crystal & system & method & remark & result \\
\hline
rearranged form of bare C54-TiSi2(001), after adsorbing 7.7 I per nm² & reaction HI(g) → I(surface) + 1/2 H2(g), 1.57 nm² cell & RPBE//r2SCAN+rVV10 & not checked against measurements; a rebuilt layer, which a real surface needn't reach & mean reaction energy (from zero up to this coverage) -0.94 eV \\
clean Ir(100) surface after uptake of 3.4 Br atoms/nm² & reaction 1/2 Br2(g) → Br(surface), 1.18 nm² cell & RPBE//r2SCAN+rVV10 & r2SCAN+rVV10 missed its lab check & mean reaction energy (from zero up to this coverage) -1.48 eV; mean reaction energy (from 0.9 per nm² up to this coverage) -1.49 eV \\